Computed values

regular C-C bond with added 2 H near the interface of SiO2 on the polar faces of 4H-SiC (model 4), at a depth of 1.1 Å in 4H-SiC, measured from interface 1 between its Si face (0001) and SiO2 by HSE06 (remark: one site in one model; the defect moves or rebonds away from this site; not checked against measurements) -> passivation reaction energy (negative if exothermic) exchanging atoms with H2 molecules (Fermi level at mid-gap of 4H-SiC) -0.10 eV
N dangling bond (backed by two Si) with added H near the interface of nitrided SiO2 on Si(001), depth in a-SiO2 = 2.0 Å, relative to interface 2 by HISS (remark: one site in one model; a lower structure may be missing; the same calculation in HSE06 missed its lab check) -> passivation reaction energy (negative if exothermic) exchanging atoms with H2 molecules (Fermi level at mid-gap of Si) -2.31 eV
Hf on Ga's site with added H near the interface of amorphous HfO2 on amorphous InGa3Zn2O8, 2.8 Å into the amorphous InGa3Zn2O8 from interface 1 by HISS (remark: one site in one model; includes a wider rearrangement of the stack; not checked against measurements) -> passivation reaction energy (negative if exothermic) exchanging atoms with H2 molecules (Fermi level at mid-gap of amorphous InGa3Zn2O8) -2.15 eV
O on As's site with added H near the interface of Al2O3 on As-terminated In0.5Ga0.5As(001), 4.4 Å into the In0.5Ga0.5As from interface 1, the upper As-terminated (001) face of In0.5Ga0.5As against Al2O3 by HISS (remark: one site in one model; not checked against measurements) -> passivation reaction energy (negative if exothermic) exchanging atoms with H2 molecules (Fermi level at mid-gap of In0.5Ga0.5As) -0.37 eV
W_Ga with an additional H near the a-SiO2/a-InGaZnO4 interface, model 2, depth in a-InGaZnO4 = 6.8 Å, relative to interface 1 by r2SCAN (remark: one site in one model; includes a wider rearrangement of the stack; an unsure charge correction; not checked against measurements) -> passivation reaction energy (negative if exothermic) exchanging atoms with H2 molecules (Fermi level at mid-gap of amorphous InGaZnO4) -1.99 eV
V_In with added H near the a-HfO2/a-In3GaZn2O8 interface, depth in a-In3GaZn2O8 = 3.2 Å, relative to interface 1 by HSE06 (remark: one site in one model; not checked against measurements) -> passivation reaction energy (negative if exothermic) exchanging atoms with H2 molecules (Fermi level at mid-gap of amorphous In3GaZn2O8) -2.37 eV
Ti substituting for Zn, with H added, near the a-Al2O3/a-InGaZn4O7 interface, depth in a-InGaZn4O7 = 2.3 Å, relative to interface 1 by HISS (remark: one site in one model; includes a wider rearrangement of the stack; not checked against measurements) -> passivation reaction energy (negative if exothermic) exchanging atoms with H2 molecules (Fermi level at mid-gap of amorphous InGaZn4O7) -1.18 eV
complex of a Zn vacancy and added H near the a-HfO2/a-InGaZn4O7 heterointerface, depth in a-InGaZn4O7 = 2.2 Å, relative to interface 1 by HISS (remark: one site in one model; the defect moves or rebonds away from this site; includes a wider rearrangement of the stack; the passivant doesn't stay bonded at the defect; not checked against measurements) -> passivation reaction energy (negative if exothermic) exchanging atoms with H2 molecules (Fermi level at mid-gap of amorphous InGaZn4O7) -2.14 eV
an N dangling bond (backed by two Si) with added H near the interface of Si2N2O on Si(001), 4.7 Å into the amorphous Si2N2O from interface 2 by HISS (remark: one site in one model; a lower structure may be missing; not checked against measurements) -> passivation reaction energy (negative if exothermic) exchanging atoms with H2 molecules (Fermi level at mid-gap of Si) -2.15 eV
N DB (two Si backbonds) + H near the Si3N4/Si(001) interface, depth in a-Si3N4 = 1.4 Å, relative to interface 2 by HISS (remark: one site in one model; a lower structure may be missing; not checked against measurements) -> passivation reaction energy (negative if exothermic) exchanging atoms with H2 molecules (Fermi level at mid-gap of Si) -1.88 eV
an In vacancy with added H near the interface of amorphous Al2O3 on bixbyite In2O3(001), 3.7 Å into the bixbyite In2O3 from interface 1 by HISS (remark: one site in one model; not checked against measurements) -> passivation reaction energy (negative if exothermic) exchanging atoms with H2 molecules (Fermi level at mid-gap of bixbyite In2O3) -2.84 eV
Si substituting for Ga, with H added, near the a-Al2O3/a-InGa3Zn2O8 interface, depth in a-InGa3Zn2O8 = 2.0 Å, relative to interface 1 by r2SCAN (remark: one site in one model; the passivant doesn't stay bonded at the defect; its depth differs with its charge; not checked against measurements) -> passivation reaction energy (negative if exothermic) exchanging atoms with H2 molecules (Fermi level at mid-gap of amorphous InGa3Zn2O8) -1.30 eV
O vacancy with 2 added H atoms near the amorphous HfO2/amorphous In2O3 interface, depth in a-HfO2 = 0.0 Å, relative to interface 1 by r2SCAN (remark: one site in one model; a lower structure may be missing; the passivant doesn't stay bonded at the defect; a nearby site is lower; a lower state of another sort isn't counted; its depth differs with its charge; not checked against measurements) -> passivation reaction energy (negative if exothermic) exchanging atoms with H2 molecules (Fermi level at mid-gap of amorphous In2O3) -3.07 eV
Ge substituting for In, with H added, near the a-Al2O3/a-In3GaZn2O8 interface, depth in a-In3GaZn2O8 = 2.3 Å, relative to interface 1 by HISS (remark: one site in one model; not checked against measurements) -> passivation reaction energy (negative if exothermic) exchanging atoms with H2 molecules (Fermi level at mid-gap of amorphous In3GaZn2O8) -2.53 eV
Si dangling bond (backed by three Si) with added H near the interface of HfO2/SiO2 on Si(001) (model 2), 0.8 Å deep in Si, interface 1, top SiO2/Si(001) interface by HISS (remark: one site in one model; a lower structure may be missing; the same calculation in HSE06 missed its lab check) -> passivation reaction energy (negative if exothermic) exchanging atoms with H2 molecules (Fermi level at mid-gap of Si) -1.24 eV